HSE06 at r²SCAN's lattice gives a pair made of carbon on the oxygen site and silicon on the hafnium site in monoclinic HfO2 (P21/c) (q = -2, 4-coordinate O site, point group C1) a mean Si–O distance (defect Si to 2 O neighbours) of 1.680 Å and a length of the defect's C-Si bond of 1.838 Å.
HSE06 at r²SCAN's lattice predicts that the silicon self-interstitial in alpha-quartz SiO2 (C1 geometry, q = +4) (remark: further local modes may be missing) has a mean Si–O distance (defect Si to 2 O neighbours) of 1.571 Å.